| formula | space group | functional | reflectance (450 nm) [%] | reflectance (550 nm) [%] | reflectance (633 nm) [%] | reflectance (650 nm) [%] |
|---|---|---|---|---|---|---|
| ScNiAuIn | F4̄3m | r²SCAN | 39 | 45 | 54 | 56 |
| Mg₄Pd₃Au₂ | C2/m | r²SCAN | 52 | 61 | 73 | 74 |
| Sr₂Pt₄Zn₃Ge | P4̄m2 | r²SCAN | 51 | 60 | 62 | 62 |
| BeZrTe | Cmmm | r2SCAN+rVV10 | 35 | 37 | 37 | 36 |
| ordered La₂Mg₀.₅Zn₂.₅ | P4/mmm | r²SCAN | 65 | 68 | 68 | 68 |
| Nb₆NiC₄ | Cmcm | r²SCAN | 47 | 52 | 54 | 55 |
| V₂CrFe | Fm3̄m | r²SCAN | 53 | 55 | 55 | 56 |
| Y₂Ni₂Sn₃ | Cmcm | r²SCAN | 46 | 46 | 50 | 51 |
| YPt9In2 | P4/mmm | r²SCAN | 63 | 62 | 61 | 61 |
| Y₅Ir₂Ag₂ | Cmce | r²SCAN | 50 | 52 | 59 | 59 |
| La₂Ru₂Zn | C2/c | r²SCAN | 54 | 54 | 53 | 53 |
| LiBaIn | I4/mmm | r²SCAN | 46 | 57 | 61 | 59 |
| ordered TaW₀.₅Mo₀.₅ | P4/mmm | r²SCAN | 49 | 49 | 54 | 56 |
| Au₃ZnGa₂ | Pmmn | r²SCAN | 69 | 71 | 68 | 68 |
| Ba₂Pd₄PtSn₃ | P4̄m2 | r²SCAN | 43 | 54 | 55 | 56 |
| Y₂ScAu₆ | C2/m | r²SCAN | 42 | 48 | 51 | 51 |
| Zr₄NSe₅ | C2/m | r²SCAN | 37 | 47 | 45 | 44 |
| ordered Hf₀.₅Ti₀.₅V₂ | F4̄3m | r²SCAN | 56 | 60 | 62 | 62 |
| Hf₂NiGeSi | C2/m | r²SCAN | 44 | 51 | 51 | 51 |
| ZrNiRuIn | F-43m | r²SCAN | 46 | 51 | 47 | 47 |
| SmIr2Si2 | I4/mmm | r²SCAN | 44 | 44 | 49 | 50 |
| Sc₂ZrNi₃Al₃ | Amm2 | r²SCAN | 56 | 59 | 56 | 56 |
| Sr₂CuAuAl₄ | Amm2 | r²SCAN | 50 | 50 | 49 | 48 |
| Sr₃Pd₇Sb₂ | P2/m | r²SCAN | 49 | 49 | 48 | 48 |